crystal & space group & system & functional & remark & result \\
\hline
cubic FeRh$_{2}$In & Fm$\bar{3}$m, no. 225 & (110) surface, d$_{slab}$ = 6.5 Å & hybrid DFT (HSE06) & - & net magnetic moment 1.18 μB per atom \\
Sc3Ir2Zn & P4/mmm & (101) surface, 6.1 Å film & hybrid DFT (HSE06) & doubtful & density of states within about 0.2 eV of the Fermi level 0.626 states/eV per atom \\
tetragonal Hf$_{2}$TiCrN$_{4}$ & I$\bar{4}$m2, no. 119 & - & DFT (PBEsol) & - & bulk modulus 267 GPa \\
tetragonal GaGe$_{2}$Bi & I$\bar{4}$2d, no. 122 & (110) surface, d$_{slab}$ = 10.6 Å & WC & - & work function 4.28 eV \\
tetragonal Zr$_{8}$Au & I4/mmm, no. 139 & - & BEEF-vdW & doubtful: it includes the strain energy of another functional's geometry & formation energy -0.07 eV per atom \\
orthorhombic FeCoNi & Pnma, no. 62 & (001) surface, d$_{slab}$ = 7.4 Å & DFT (PBEsol) & - & density of states within about 0.2 eV of the Fermi level 0.953 states/eV per atom; spin polarisation near the Fermi level -65.88 %; largest spin moment on one atom 2.930 μB \\
tetragonal Ti$_{3}$Se & I$\bar{4}$, no. 82 & (110) surface, d$_{slab}$ = 14.2 Å & DFT (r2SCAN) & - & work function 3.20 eV \\
monoclinic ScHf$_{3}$Te$_{8}$ & C2/m, no. 12 & 2D form, 2 ML & r2SCAN+D3(BJ) & - & density of states within about 0.2 eV of the Fermi level 0.236 states/eV per atom \\